DFT-HSE06 run on Pb3Ti2O7 in I4/mmm, No. 139 finished: computed min. direct gap = 3.10 eV
DFT-r2SCAN run on magnesium selenide in P4/nmm, No. 129 finished: density = 3.45 g/cm^3, decomposition energy ΔEd (compound minus competing phases) = 147 meV atom⁻¹, cohesive energy (E_coh) = 3.44 eV/atom; vs observed: MgSe (cubic): density 4.2 g/cm³; MgSe (phase not stated): cohesive energy 662 kJ/mol (heats of formation)
r2SCAN+D4 run on hexagonal GST finished: net spin moment = 0.00 μB per atom
DFT-r2SCAN run on Hf3W2Tc4Zn in P4mm, No. 99 finished: cell volume per atom = 16.4 Å^3/atom
r2SCANh run on sodium alanate in P2_1/c, No. 14 finished: computed min. direct gap = 5.29 eV, density = 1.50 g/cm^3; vs observed: NaAlH4 (phase not stated): density 1.28 g/cm³ (experimental density, tetragonal)
r2SCAN+U run on ZnCrF4 in P2_1/c, No. 14 finished: cell volume per atom = 12.2 Å^3/atom
DFT-r2SCAN run on Cu3ScO3 in P2/c, No. 13, spin-restricted finished: density = 5.44 g/cm^3, cohesive energy (E_coh) = 5.10 eV/atom
DFT-r2SCAN run on V4CrRh in P-3m1 finished: cell volume per atom = 13.2 Å^3/atom
r2SCAN+rVV10 run on BaSr2Pb2Sn4 in C2/m, No. 12 finished: net spin moment = 0.00 μB per atom
r2SCANh run on 2H-LiNbS2 in P6_3/mmc, No. 194 finished: computed min. direct gap = 2.07 eV, density = 4.33 g/cm^3, decomposition energy ΔEd (compound minus competing phases) = -82 meV atom⁻¹
DFT-HSE06 run on Cs4MnFe3O8 in P1, No. 1 finished: computed min. direct gap = 2.95 eV, density = 4.58 g/cm^3, decomposition energy ΔEd (compound minus competing phases) = 37 meV atom⁻¹
r2SCAN+rVV10 run on BiPtGaSe4 in Pnma, No. 62, spin-restricted finished: ΔEf = -0.49 eV/atom